First-principles data

| Formula | Space group | System | Method | H binding energy (one added atom) [eV] | Effective volume of one added hydrogen atom [Å^3] | Δμ_tot of the cell upon incorporation of a single H atom [Bohr magnetons] |
|---|---|---|---|---|---|---|
| Mn₂SrAs₂ | I4/mmm | point defect Hᵢ | r2SCAN | -0.82 | 1.0 | 1 |